Calculated properties

We ran GGA-PBEsol on Ni₄VMg₃ (space group R3̄m) and found that its N(E) within ~0.2 eV of EF is 0.799 states/eV per atom.